Computed values

Calculations on Sr3Si4P6 [P21/m] with DFT-r2SCAN yield a net moment of 0.00 μB/atom.